First-principles data

transition-state theory on r2SCAN+rVV10 predicts that the reaction MoO2Cl2 → MoO2Cl* + Cl* at a full inhibitor layer of bis(dimethylamino)dimethylsilane (bound by SiMe2(NMe2)2 → SiC6H17N2* + ½ H2; 1.9 per nm²), less one molecule per cell, on bare Ru(0001) (1.57 nm² cell, gas at 10 Pa) (remark: not checked against measurements; an upper limit; with estimated vibrations) has a log₁₀ of the net reaction rate per surface site (s⁻¹) at 250 °C, side reactions ignored of 4.2, a log₁₀ of the net reaction rate per surface site (s⁻¹) at 400 °C, side reactions ignored of 4.2 and a log₁₀ of the net reaction rate per surface site (s⁻¹) at 550 °C, side reactions ignored of 4.1.
RPBE//rev-vdW-DF2 predicts that the CH3CHC(O)CHCHCHC + O → CH2CHC(O)CHCHCHC + OH reaction with all species adsorbed on Rh(111) (remark: the barrier may be too low, as DFT didn't follow the whole path) has an activation energy Ea (reference: reactants adsorbed separately) of 1.26 eV.
LAK on r2SCAN geometries predicts that an H atom (of a hydroxyl; nearest O at 0.967 and 2.33 Å; its O has In at 2.16 Å (which has 5 O), In at 2.33 Å (5 O), In at 2.34 Å (6 O)) at interstitial H (charge +1; as a hydroxyl; nearest metals In at 2.7 Å, In at 2.7 Å, In at 2.7 Å, In at 2.8 Å and In at 2.9 Å) in amorphous In2O3 (remark: such values missed their lab check, which had only other elements; a learned potential made the glass) has a NQCC C_Q for ²H of 0.299 MHz and an EFG asymmetry parameter η of 0.03.
r2SCAN + T-matrix and Boltzmann transport predicts that the germanium monovacancy (V_Ge) in rutile GeO2 (charge -4, no free-carrier scattering, 1e20 defects/cm³, averaged over directions) (remark: this method missed its lab check on dopants that give free carriers; the defect's scattering is probably a little low; the change in the bonds probably reaches beyond the atoms calculated; a lower structure may have been missed; this charge state may not be the stable one) has a relative decrease in lattice thermal conductivity κL at 300 K of 35 % and a defect contribution to the thermal resistivity at 300 K of 10 m K/kW.
rev-vdW-DF2 predicts that the reaction CH3CH(CH3)NC(CH3)NC(CH2)CH3* → CH3CH(CH2)NC(CH3)NC(CH2)CH3* + H* on Cu(111) has a breaking C-H bond distance at the TS of 1.79 angstrom, an absolute value of the transition-state imaginary frequency, frozen slab of 814 cm⁻¹, a net QTAIM charge on the adsorbate in the transition state of -0.68 e and an E_ZPE(TS) − E_ZPE(IS) of -0.20 eV.
hybrid DFT (HSE06) gives the (Zn_{Si}–Zn_{Si}) defect complex in diamond cubic Si (space group No. 227) (charge -1, spin 1/2, about C2h symmetry, nucleus: Zn with 3 Si at 2.33 to 2.38 Å and 1 Zn at 2.87 Å, part of the defect, 2.38 Å from the atom with the most spin, mean of 2 alike) (remark: probably depends on the cell's size; the isotropic part lacks core polarization) a principal component of A(⁶⁷Zn) with the smallest absolute value of -3.24 MHz, a ⁶⁷Zn HFC tensor eigenvalue of intermediate magnitude of -19.7 MHz and a ⁶⁷Zn HFC tensor eigenvalue of greatest magnitude of -23.2 MHz.
DFT-PBEsol gives a supported Pt_3 cluster on SiC(0001) (4H polytype, one terminal H on every top Si site) (lowest form found, including any reaction with the surface) (remark: the same calculation in r2SCAN+rVV10 missed its lab check; it reacts with the surface, and a lower structure may well be missing; the program warned about an electronic state) a cohesive energy per atom of the adsorbed cluster, including its bonding to the surface, vs. free atoms (positive = bound) of 5.48 eV.
DFT (r2SCAN) gives an O atom (bonded to 4 In; 2.68 Å from the defect) at an O vacancy holding two H (charge +2; as one H on metal and a hydroxyl; the missing O was bonded to 4 In; nearest metals In at 2.1 Å, In at 2.2 Å, In at 2.3 Å, In at 2.3 Å and In at 3.4 Å) in amorphous mixed oxide of indium, gallium and zinc in the atomic proportions 10:1:1 (remark: not checked against measurements; a learned potential made the glass; without the cell's charged background, about 0.2 eV higher per unit of positive charge; with the core hole its sign may differ) an O 1s binding energy shift without final-state effects, relative to the O average in the defect-free film of 0.28 eV and a defect-induced initial-state shift in the O 1s binding energy of the same atom of 0.43 eV.
ωB97M-V//ωB97X-D3(BJ) predicts that gaseous Ir(EtCp)(cod) (name: (1,5-cyclooctadiene)(ethylcyclopentadienyl)iridium) has a proportion of C 2p character in the vertically ionised molecular orbital of 71 %, a proportion of Ir 5d character in the vertically ionised molecular orbital of 20 %, a proportion of H 1s character in the vertically ionised molecular orbital of 5 % and an RMS radius of the vertically ionized orbital of 2.3 angstrom.
B2GP-PLYP-D3(BJ)//ωB97X-D3(BJ) predicts that dissociative electron ionisation of an isolated CBr2I molecule giving neutral CBr2, I⁺ and 2 outgoing electrons (remark: not checked against measurements) has an Eth (thermochemical, 0 K) of 12.08 eV.
DFT (r2SCAN) predicts that yttrium-doped wurtzite GaN (33.3% of cation sites) ((0001) film at +3% biaxial strain, one quasi-random Ga32Y16N48 cell) (remark: not checked against measurements) has a unit-cell edge length a of 3.507 angstrom and a unit-cell parameter c of 5.152 angstrom.
r2SCAN+rVV10 on rescaled rev-vdW-DF2 geometries predicts that an interstitial O atom beneath the NbSi2(10-12) surface with Si termination (1.0 O atoms/nm², most stable site 2.15 to 4.3 Å deep) (remark: the same calculation in rev-vdW-DF2 missed its lab check on pure metals) has an E_abs (O reference: H2O(g) − H2(g), exothermic if < 0) of 1.27 eV and an energy referenced to oxygen adsorbed on the surface of 2.86 eV.
rev-vdW-DF2 predicts that inward diffusion of H at the Ru/Si-terminated CsCl-type RuSi(110) surface (the most weakly bound atom of an adsorbed layer of 9.6 H atoms/nm² (7 per cell), with the others left on the surface, from its most stable site on the surface to that up to 2.15 Å deep) (remark: not checked against measurements) has an overall energy barrier without zero-point correction of 1.33 eV, a zero-point vibrational energy (ZPVE) correction to the barrier height of -0.04 eV and a pre-exponential factor at 300 °C of 5.1e+12 s⁻¹.
DFT (r2SCAN) predicts that the (Si_{Hf}–N_{O}) defect complex in monoclinic HfO2 (in its lowest form at each charge) (remark: not checked against measurements) has a minimum eigenvalue of the elastic dipole tensor P(q = -1), electron chemical potential at the VBM (positive for a defect that expands the host) of -3.7 eV, a P2 (principal elastic dipole components ordered P1 ≤ P2 ≤ P3, positive = expansive), q = -1, EF = E_VBM of 2.7 eV and a largest principal elastic dipole component, q = -1, Fermi level referenced to and set at the VBM (positive sign for lattice dilation) of 9.8 eV.
r2SCAN+rVV10 predicts that a vacuum-separated ZrO2 (101) slab containing 8 cation planes and constructed from the non-centrosymmetric orthorhombic structure (space group Pca2_1) (polar axis c, at -3% biaxial strain, with 1 × (OH⁻ added on the positive face and H⁺ added on the negative face) per 35 Å² cell) (remark: the same calculation in HSE06 missed its lab check; sensitive to the arrangement of H; the k-mesh can miss a band edge) has an E_vac − E_VBM(bulk) at the positive polar surface of 6.33 eV and an ionization energy from the bulk VBM at the negative polar surface of 6.40 eV.
transition-state theory on ωB97M-V//r2SCAN+rVV10 gives the etch step (*O)3Si(OH) + HF(g) + H2O(g) → (*O)2SiF(OH) + *OH + H2O(g) (HF breaking the Si-O back bond, with H2O as the proton's relay) on amorphous SiO2 surface bearing 4.1 OH per square nanometre (at a site where one Si atom starts bonded to O at 1.59, O at 1.61, O at 1.64, O at 1.65 Å, 1.45 nm² cell) (remark: r2SCAN+rVV10 missed its lab check on barriers; one patch of a glass that a learned potential made; one site of one small amorphous model; the surface is metastable, as it has a lower form) a log10 of the unimolecular rate constant in s⁻¹ at 25 °C, adsorbed state to transition state of -5.0, a log10 of the unimolecular rate constant in s⁻¹ at 250 °C, adsorbed state to transition state of 1.9 and a log10 of the unimolecular rate constant in s⁻¹ at 600 °C, adsorbed state to transition state of 5.6.